Calculated properties

Task: estimate the hybrid DFT (HSE06) result for Pt hopping along Si²⁺-O-Si⁴⁺ at a Si(110)/SiO2 interface, model D (across 30: Si-O-Si 163°) at +2.0% strain.
Answer: formation energy relative to the atom in crystalline Si 2.05 eV and migration barrier 0.68 eV

Task: estimate the r2SCAN (our DFT code, on a learned potential's structure, mesh ang: 32) result for a Σ27(115) copper grain boundary with oxygen occupying interstice 1.
Answer: segregation energy per defect -0.91 eV

Q: What does DFT (r2SCAN) give for a Σ5(310) grain boundary in tungsten with sulfur segregated to interstitial site 1?
A: The excess volume is 0.793 Å and the specific resistance is 2.213 fΩ m².

Q: What does r2SCAN (our DFT code, mesh ang: 32, transmission mesh ang: 130) give for a Σ11(113) grain boundary in Co with C in hole 1?
A: The specific resistance is 0.701 fΩ m².

Task: estimate the hybrid DFT (HSE06) result for O hopping along O-Si⁴⁺-O at a Si(001)/SiO2 interface, model A (around 12: Si-O-Si 136° and 139°).
Answer: formation energy relative to the atom in crystalline Si 4.11 eV, energy change in the hop 0.640 eV and migration barrier 0.78 eV

Task: estimate the RPA (VASP, free layers: 2, layers: 4) result for O/Ni/Cu/Ni(111) at +2% strain.
Answer: O adsorption energy at 1/4 ML -2.19 eV

Q: What does r2SCAN (VASP, relaxed, k points: 4, spin orbit: False) give for silicon contacted by amorphous Ni0.50Si0.50 (sample 3) with Sb in place of Si at site 1 of plane 3 (4 neighboring Si atoms)?
A: The segregation energy from the bulk is -0.58 eV, the shift of the electron barrier is -0.801 eV and the volume added by the dopant is 7.48 Å³.

Q: What does r2SCAN (VASP, relaxed, k points: 4, spin orbit: False) give for substitutional In on Si site 1 (2 Ge and 2 Si neighbors) in layer 3 of the a-Ti0.62(Si,Ge)0.38/Si0.5Ge0.5 interface (sample 1)?
A: The segregation energy from the bulk is -0.29 eV, the shift of the electron barrier is 0.240 eV and the volume added by the dopant is 8.93 Å³.